Calculated properties

Within r2SCAN meta-GGA, the (112) orthorhombic NbW3 surface in Immm, No. 71 is found to have a work function of 4.67 eV.
The (121) surface of Mg4In in I4/m was studied in r2SCAN meta-GGA, where its work function equals 3.76 eV.
the (0001) rhombohedral La4Ru2Cl surface in R-3m, No. 166 was studied in r2SCAN+rVV10, where its work function equals 2.61 eV.
The (312) surface of Nb2Ni in I4/mcm (no spin) was studied in r2SCAN meta-GGA, where its work function equals 4.18 eV.
Within r2SCAN meta-GGA, the (111) tetragonal Ni3CuGe6 surface in I4/mmm, No. 139 (spin polarization neglected) is found to have a work function of 4.56 eV.
the (110) tetragonal divanadium carbide surface in P42/mnm, No. 136 was studied in r2SCAN meta-GGA, where its work function equals 3.40 eV.
Within r2SCAN+rVV10, the (111) surface of InTe in Fm-3m is found to have a work function of 4.12 eV.
Within r2SCAN meta-GGA, the (120) orthorhombic Pd2B surface in Pnnm, No. 58 is found to have a work function of 5.01 eV.
Within r2SCAN meta-GGA, the (001) monoclinic Ti2Ta8O surface in C2/m, No. 12 is found to have a work function of 4.38 eV.
the (130) orthorhombic YMnC2 surface in Cmcm, No. 63 was studied in r2SCAN meta-GGA, where its work function equals 3.46 eV.
the (331) Heusler Co2FeSi surface was studied in r2SCAN meta-GGA, where its work function equals 4.37 eV.
the (021) orthorhombic Rb2Cu3Se3 surface in Cmcm, No. 63 was studied in r2SCAN+rVV10, where its work function equals 3.97 eV.
the (001) monoclinic U2Fe2C3 surface in C2/m, No. 12 was studied in r2SCAN meta-GGA, where its work function equals 3.45 eV.
Within r2SCAN meta-GGA, the (010) surface of Sc2NbB5 in Cmcm is found to have a work function of 3.15 eV.
The (100) surface of IrTe3 in Pca21 was studied in r2SCAN+rVV10, where its work function equals 4.99 eV.
Within r2SCAN+rVV10, the (153) surface of Ba6Ag2Zn in Fmmm is found to have a work function of 2.46 eV.
the (0001) trigonal Nb2NiSe6 surface in P-3m1, No. 164 was studied in r2SCAN+rVV10, where its work function equals 5.63 eV.
Within r2SCAN meta-GGA, the (011) orthorhombic Nd3WCr2B12 surface in Cmmm, No. 65 is found to have a work function of 3.68 eV.
Within r2SCAN meta-GGA, the (10-13) trigonal Cr2B5 surface in P-3m1, No. 164 is found to have a work function of 4.81 eV.
Within DFT (PBEsol), the (10-17) rhombohedral Pt3Ga2 surface in R-3, No. 148 is found to have a work function of 4.98 eV.
the (10-17) rhombohedral Sc2SnTe surface in R-3m, No. 166 was studied in r2SCAN+rVV10, where its work function equals 4.36 eV.
Within r2SCAN meta-GGA, the (100) cubic Hf3TiNi2 surface in Fd-3m, No. 227 (spin polarization neglected) is found to have a work function of 3.65 eV.
The (30-32) surface of hexagonal Pd2Ge in P-62m was studied in r2SCAN meta-GGA, where its work function equals 4.65 eV.
Within r2SCAN meta-GGA, the (111) cubic Rh2Si surface in Fm-3m, No. 225 is found to have a work function of 4.91 eV.
the (001) tetragonal PdBi2 surface was studied in r2SCAN+rVV10, where its work function equals 3.82 eV.
the (110) cubic Pt2Ga surface in Fm-3m, No. 225 was studied in r2SCAN meta-GGA, where its work function equals 5.12 eV.
The (11-21) surface of MgCu2Sn in P63/mmc was studied in r2SCAN meta-GGA, where its work function equals 4.09 eV.
the (11-20) hexagonal Au2Bi3 surface in P63/mmc, No. 194 was studied in r2SCAN+rVV10, where its work function equals 4.25 eV.
Within r2SCAN meta-GGA, the (0001) hexagonal YZr2B6 surface in P6/mmm, No. 191 is found to have a work function of 3.18 eV.
The (10-17) surface of NiZnAl4 in R-3m (no spin) was studied in DFT (PBEsol), where its work function equals 4.36 eV.
Within r2SCAN meta-GGA, the (230) orthorhombic Sm11Rh4Hg9 surface in Cmmm, No. 65 is found to have a work function of 3.35 eV.
the (011) orthorhombic Zr6S surface in F222, No. 22 was studied in r2SCAN meta-GGA, where its work function equals 3.61 eV.